Simulation summary

1. ordered Mg0.2Cd0.4Zn0.4Te (R3m), (11-20)-oriented surface, 8.9 Å slab: PBEsol ionization potential 5.37 eV